Simulation summary

PBE+D3(BJ) gives a sheet of AlVTe4 (space group P2/m) (1 layer) a formation enthalpy of -0.11 eV per atom.

PBE gives Fe3Ni2 (space group Fmmm) a formation enthalpy of 0.01 eV per atom.

Experimentally, AlPO4 (P3121) has a formation enthalpy of -1734 kJ/mol (hexagonal, 298.15 K). SevenNet-0 (machine-learned potential) predicts that berlinite AlPO4 has a formation enthalpy of -2.70 eV per atom.

PET-OMat-S (machine-learned potential) predicts that IrPt3Ag4 (space group P-6m2) has a formation enthalpy of 0.08 eV per atom.

PBEsol predicts that CrSnO4 (space group Cmmm) has a formation enthalpy of -1.80 eV per atom.

PBE predicts that ordered Sn0.5Si0.5O2 (space group C2) has a formation enthalpy of -1.98 eV per atom.

r2SCAN predicts that Au4AsP5 (space group Cm) has a formation enthalpy of -0.17 eV per atom.

PBE predicts that VF2 (space group P42/mnm) has a formation enthalpy of -2.47 eV per atom.